PET-OMat-S (machine-learned potential) predicts that orthorhombic As2GaIn2N (Imm2) (remark: without LO-TO splitting) has a highest-frequency Γ mode without LO–TO splitting of 471 cm-1.
PET-OMAD-S (machine-learned potential) gives a 2D slab of tin ditelluride (remark: without LO-TO splitting) a highest-frequency Γ mode without LO–TO splitting of 174 cm-1.
PET-MAD-S 1.6 (machine-learned potential) gives hexagonal N2TaZr (P-6m2) (remark: without LO-TO splitting) a highest-frequency Γ mode without LO–TO splitting of 696 cm-1.
SevenNet-l3i5 (machine-learned potential) predicts that monoclinic PdPtSi2 (P2_1/m) (remark: without LO-TO splitting) has a highest-frequency Γ mode without LO–TO splitting of 362 cm-1.
PBE+D3(BJ) gives tetragonal Al2As2GaP (I-4m2) (ε_biax = +3% in the (001) plane) (remark: without LO-TO splitting) a highest-frequency Γ mode without LO–TO splitting of 398 cm-1.
PET-OMat-S+D3(BJ) (machine-learned potential) predicts that tetragonal lanthanum arsenate (I4_1/amd) (at 12 gigapascals) (remark: without LO-TO splitting) has a highest-frequency Γ mode without LO–TO splitting of 900 cm-1.
GFN1-xTB (tight binding) gives monoclinic AsIn3P2 (Cm) (remark: without LO-TO splitting) a highest-frequency Γ mode without LO–TO splitting of 341 cm-1.
GFN1-xTB (tight binding) predicts that a 2D slab of molybdenum diselenide (remark: without LO-TO splitting) has a highest-frequency Γ mode without LO–TO splitting of 302 cm-1.
MACE-MPA-0 (machine-learned potential) predicts that GeZr3O8 (Pmmm) (remark: without LO-TO splitting) has a highest-frequency Γ mode without LO–TO splitting of 649 cm-1.
MACE-MPA-0+D3(BJ) (machine-learned potential) gives monoclinic Al8As5P3 (P2) (remark: without LO-TO splitting) a highest-frequency Γ mode without LO–TO splitting of 410 cm-1.
PET-OMat-S (machine-learned potential) gives monoclinic Co2GeNi2Si3 (Pm) (remark: without LO-TO splitting) a highest-frequency Γ mode without LO–TO splitting of 405 cm-1.
PET-OMat-S (machine-learned potential) predicts that trigonal AlCoTi (P3m1) (remark: without LO-TO splitting) has a highest-frequency Γ mode without LO–TO splitting of 302 cm-1.